Compound, Space group, System, Functional, Result
Mg8Sc8Sn8PN23, P1, -, HSE06, calculated widest gap in the density of states around E_F 2.925 eV; calculated energy gap between occupied and unoccupied states 2.925 eV
ordered In0.8Ga0.2P, I-4, -, HSE06, volume 25 Å3/atom
Ti2WTa2C5, R3m, "neutral C_i, 40-atom supercell", HSE06, electronic density of states near the Fermi level (within about 0.4 eV) 0.178 states/eV per atom
wurtz-stannite Ag2CdGeS4, -, "Br_S (site 2 of 3), substitution level 1/16", r2SCAN, substitutional energy 0.8 eV